PBEsol predicts that NiCoSi4(101) surface (P4/mmm) (slab thickness = 6.2 Å) (remark: doubtful: it includes the strain energy of another functional's geometry) has a surface energy γ of 1.48 J/m2.

PBEsol predicts that NiCo3Rh (Imm2) has an average distance between Ni and its 12 nearest neighbours of 2.523 Å.

In the lab, B (phase not stated) shows a work function of 4.45 eV (relatively uncertain, thermionic emission). PBEsol predicts that α-rhombohedral B(0001) surface (slab thickness = 4.2 Å) has a work function of 5.18 eV.

PET-OMAD-S (machine-learned potential) gives ZnCdSe2(11-20) surface (R3m) (slab thickness = 8.3 Å) a surface energy γ of 0.32 J/m2.

When In (I4/mmm) is measured, the mean surface energy is 0.63 J/m² (generally measured just below the melting point). PW91 gives In(001) surface (I4/mmm) (slab thickness = 4.6 Å) (remark: doubtful: it includes the strain energy of another functional's geometry) a surface energy γ of 0.44 J/m2.

PBE gives a two-dimensional (2D) nanosheet of Sn2HfSe6 (C2/m) (2-layer slab) an electron affinity of 5.59 eV.

r2SCAN gives TiP-type ZrAs(11-20) surface (slab thickness = 3.8 Å) (remark: doubtful: it includes the strain energy of another functional's geometry) a surface energy γ of 1.15 J/m2.

PBE+D3(BJ) predicts that the (100) surface of Ba2CaB2O6 (C2/m) (12.6 Å film) has an electron affinity of 1.05 eV.